r2SCAN-D4/SMD//B3LYP-D4 predicts that Ge–Ge bond oxidation by H2O2 in water (Ge(GeH3)(SiH3)(OH)-GeH3 cluster model of SiGe) (3 additional explicit water molecules, 1 M etchant, stepwise oxidation) (remark: this method missed its lab check) has a free energy of the pre-reaction complex with respect to the isolated reactants at 25 °C of 17.2 kJ/mol, a Gibbs energy of the addition intermediate at 25 °C measured from the isolated reactants of 99.2 kJ/mol, a ΔG(TS2) vs. separated reactants (Ge–O formation, Ge–Ge and O–O scission, H transfer, 25 °C) of 104.0 kJ/mol and a Gibbs free energy of the product complex relative to the separated reactants at 25 °C of -346.1 kJ/mol.
LC-ωPBE-D3(BJ)/SMD//B3LYP-D4 predicts that the aqueous cleavage of the V-O bond of VO(OH)2-OVO(OH)2 (a cluster model of V2O5) by HF2⁻ (3 further explicit waters, etchant at 1 mol/L, a path on which the metal first binds the new group) (remark: this method missed its lab check; includes the metal's uptake of water; the metal may hold too few waters; forms with a further bridge, which can be much lower, were left out) has a free energy of the pre-reaction complex with respect to the isolated reactants at 25 °C of 16.6 kJ/mol, a ΔG at 25 °C from the separated reactants to the first transition state (V–F bond formation with hydrogen transfer) of 47.8 kJ/mol, a Gibbs free energy of the first intermediate (bond intact, new non-water ligand on the metal) relative to the separated reactants at 25 °C of -1.4 kJ/mol, a Gibbs free energy ΔG at 25 °C of the second transition state, in which the V–F bond forms and hydrogen is transferred, referenced to infinitely separated reactants of 19.1 kJ/mol, a second-intermediate free energy referenced to the free reactants (bond not yet broken, entering group other than water bonded to the metal, 25 °C) of 15.8 kJ/mol and a Gibbs free energy of TS3 (V-O bond cleavage) relative to the separated reactants at 25 °C of 21.0 kJ/mol.
PBE0-D3(BJ)/SMD//B3LYP-D4 predicts that HF-mediated B–O bond scission in the B2O3 model cluster B(OH)2-OB(OH)2 in water (microsolvated by 3 extra waters, 1 mol/L etchant, associative route) (remark: this method missed its lab check) has a free energy of the pre-reaction complex with respect to the isolated reactants at 25 °C of 16.4 kJ/mol, a ΔG at 25 °C from the separated reactants to the first transition state (B–F bond formation with hydrogen transfer) of 50.3 kJ/mol, a relative free energy ΔG of the adduct IM1 at 25 °C (separated reactants taken as zero) of 19.7 kJ/mol, a Gibbs free energy of the second intermediate (adduct) relative to the separated reactants at 25 °C of 31.5 kJ/mol, a Gibbs free energy of TS3 (B-O bond cleavage) relative to the separated reactants at 25 °C of 35.8 kJ/mol and a Gibbs free energy of the product complex relative to the separated reactants at 25 °C of 15.0 kJ/mol.
ωB97M-V/C-PCM//B3LYP-D4 gives the aqueous cleavage of the Al-O bond of Al(OH)2(H2O)-OSi(OH)3 (a cluster model of a silicate of Al) by oxalic acid (3 additional explicit waters, etchant concentration 1 mol/L, via initial coordination of the entering group to the metal) (remark: this method missed its lab check; includes the metal's uptake of water; the metal may hold too few waters; forms with a further bridge, which can be much lower, were left out) a free energy of the pre-reaction complex with respect to the isolated reactants at 25 °C of -14.4 kJ/mol, a G_rel of the 1st TS (forming Al–O bond, 25 °C, zero at separated reactants) of 7.8 kJ/mol, a Gibbs free energy of the first intermediate (bond intact, new non-water ligand on the metal) relative to the separated reactants at 25 °C of -41.0 kJ/mol, a ΔG(separated reactants → transition state 2) for forming the Al–O bond at 25 °C of -11.3 kJ/mol, a second-intermediate free energy referenced to the free reactants (bond not yet broken, entering group other than water bonded to the metal, 25 °C) of -98.0 kJ/mol and a TS3 free energy referenced to the free reactants (H transfer, 25 °C) of -45.2 kJ/mol.
ωB97M-V/SMD//B3LYP-D4 gives Si–O bond cleavage in Si(OH)2F-OSiH3 (SiO2 cluster model) by HF with HCl in aqueous solution (extra explicit H2O: 3, etchant: 1 mol/L, preassociated, mechanism: associative) (remark: this method missed its lab check) a free energy of the pre-reaction complex with respect to the isolated reactants at 25 °C of 15.0 kJ/mol, a ΔG at 25 °C from the separated reactants to the first transition state (Si–F bond formation with hydrogen transfer) of 44.6 kJ/mol, a relative free energy ΔG of the adduct IM1 at 25 °C (separated reactants taken as zero) of 23.8 kJ/mol, a Gibbs free energy of the second transition state (H transfer) relative to the separated reactants at 25 °C of 32.0 kJ/mol, a Gibbs free energy of the second intermediate (adduct) relative to the separated reactants at 25 °C of 31.8 kJ/mol and a Gibbs free energy of the product complex relative to the separated reactants at 25 °C of 4.6 kJ/mol.
PBE0-D3(BJ)/SMD//B3LYP-D4 gives H2SO4 attack on cluster-modeled low-k organosilicate (Si(CH3)(OH)2-OSiH3) in water with Si-O bond rupture (extra explicit H2O: 3, etchant: 1 mol/L, preassociated, mechanism: associative) (remark: this method missed its lab check) a free energy of the pre-reaction complex with respect to the isolated reactants at 25 °C of 3.9 kJ/mol, a ΔG at 25 °C from the separated reactants to the first transition state (Si–O bond formation with hydrogen transfer) of 63.6 kJ/mol, a Gibbs energy of the addition intermediate at 25 °C measured from the isolated reactants of 57.0 kJ/mol, a ΔG_TS2 (Si-O breaking + H transfer, T = 25 °C, relative to the free reactants) of 81.4 kJ/mol and a Gibbs free energy of the product complex relative to the separated reactants at 25 °C of 28.0 kJ/mol.
ωB97M-V/SMD//B3LYP-D4 predicts that H3PO4-facilitated water attack on cluster-modeled SiCN (Si(NH2)3-NHSi(CH3)3) with Si-N bond rupture in an aqueous medium (microsolvated by 3 extra waters, 1 mol/L etchant, associative route) (remark: this method missed its lab check) has a free energy of the pre-reaction complex with respect to the isolated reactants at 25 °C of -16.8 kJ/mol, a G_rel of the 1st TS (forming Si–O bond, 25 °C, zero at separated reactants) of 1.8 kJ/mol, a relative free energy ΔG of the adduct IM1 at 25 °C (separated reactants taken as zero) of -10.9 kJ/mol, a G_rel of the 2nd TS (2 H transfers, T = 25 °C, zero at isolated reactants) of 2.4 kJ/mol, a Gibbs free energy of the second intermediate (adduct) relative to the separated reactants at 25 °C of -68.0 kJ/mol and a Gibbs energy of the third reaction intermediate (adduct) minus the summed Gibbs energies of the individual reactants at 25 °C of -54.3 kJ/mol.
LC-ωPBE-D3(BJ)/SMD//B3LYP-D4 gives Ga-As bond breaking by acid hydrolysis (H3O⁺, aqueous) in the Ga(OH)2(H2O)-AsH2 cluster model of GaAs (hydrolysis in 1 M etchant with 3 extra explicit solvent waters) (remark: this method missed its lab check; includes the metal's uptake of water; the metal may hold too few waters) a free energy of the pre-reaction complex with respect to the isolated reactants at 25 °C of -6.7 kJ/mol, a G_rel of the first TS (H transfer) at 25 °C, referenced to the free reactants of 48.9 kJ/mol, a G_INT − ΣG(isolated reactants) at 25 °C for the intact-bond intermediate with nothing new on the metal apart from water of -0.5 kJ/mol and a Gibbs free energy of the product complex relative to the separated reactants at 25 °C of 0.7 kJ/mol.